First-principles data

Ga2Al2SiO8 in C2/m, No. 12
functional: r²SCAN
lowest optical phonon at the zone centre (negative if imaginary): 163.3 cm⁻¹
mean electronic relative permittivity: 3.166
long-wavelength refractive index (mean over directions): 1.779